DFT-PBE predicts that antifluorite Li2S [Fm-3m] has a highest zone-center phonon frequency of the computed cell of 498.8 cm⁻¹.
DFT-r2SCAN predicts that ordered Al$_{0.5}$Ga$_{0.5}$P [P$\bar{4}$m2] has a highest zone-center phonon frequency of the computed cell of 437.4 cm⁻¹.
DFT-PBEsol gives ordered PbZr$_{0.5}$Ti$_{0.5}$O$_{3}$ [I4mm] a highest zone-center phonon frequency of the computed cell of 800.7 cm⁻¹.
GFN1-xTB (tight binding) gives ordered Al$_{0.25}$In$_{0.25}$Ga$_{0.5}$P [I$\bar{4}$2m] a highest zone-center phonon frequency of the computed cell of 414.1 cm⁻¹ and a formation energy referenced to the P$\bar{4}$m2 phases of InGaP$_{2}$ and AlGaP$_{2}$ of -71.00 meV/atom.
DFT-r2SCAN gives zinc-blende SiGe [F-43m] a highest zone-center phonon frequency of the computed cell of 417.7 cm⁻¹ and a ΔE$_{mix}$ vs. Fd$\bar{3}$m Ge and Fd$\bar{3}$m Si of 22.36 meV/atom.
PET-OMAD-S (machine-learned potential) gives a sheet of ReWS4 a highest zone-center phonon frequency of the computed cell of 392.8 cm⁻¹.
SevenNet-l3i5 (machine-learned potential) gives Sr$_{4}$Fe$_{2}$NiPtO$_{12}$ [I4/mmm] a highest zone-center phonon frequency of the computed cell of 631.5 cm⁻¹.
DFT-PBEsol predicts that GeTiO$_{3}$ [R$\bar{3}$] has a highest zone-center phonon frequency of the computed cell of 675.0 cm⁻¹.
GFN1-xTB (tight binding) predicts that a sheet of WS2 has a highest zone-center phonon frequency of the computed cell of 450.0 cm⁻¹.
r2SCAN+D3(BJ) gives aluminum indium gallium nitride (AlIn$_{2}$Ga$_{3}$N$_{6}$) [C2/m] a highest zone-center phonon frequency of the computed cell of 672.1 cm⁻¹.
MACE-MPA-0+D3(BJ) (machine-learned potential) predicts that ordered Ba$_{0.5}$Sr$_{0.25}$Ca$_{0.25}$SnO$_{3}$ [I4/mmm] has a highest zone-center phonon frequency of the computed cell of 786.6 cm⁻¹.
DFT-r2SCAN predicts that Ac4O4BrCl3 [I4mm] has a highest zone-center phonon frequency of the computed cell of 490.6 cm⁻¹ and a formation energy referenced to the P4/nmm phases of AcOCl and AcOBr of 5.157 meV/atom.
PET-OMAD-S (machine-learned potential) predicts that a 2D slab of AlGa$_{5}$Se$_{3}$S$_{3}$ has a highest zone-center phonon frequency of the computed cell of 408.4 cm⁻¹ and a mixing enthalpy ΔH$_{mix}$ with respect to Ga$_{2}$SeS and Al$_{2}$SeS in the same 2D structure of -4.526 meV/atom.
DFT-PBE gives ordered K$_{2}$LiAs$_{0.5}$P$_{0.5}$ [Amm2] a highest zone-center phonon frequency of the computed cell of 495.7 cm⁻¹, a formation energy referenced to the Cmcm phases of K$_{2}$LiAs and K$_{2}$LiP of 0.446 meV/atom, a Hill-averaged shear modulus G$_{H}$ of 8.83 GPa and a VRH Young's modulus of 22.60 GPa.
DFT-PBEsol gives zinc-blende AlAs [F-43m] a highest zone-center phonon frequency of the computed cell of 382.7 cm⁻¹.
MACE-MPA-0+D3(BJ) (machine-learned potential) predicts that HfGeSn$_{2}$O$_{8}$ [I$\bar{4}$m2] has a highest zone-center phonon frequency of the computed cell of 914.5 cm⁻¹.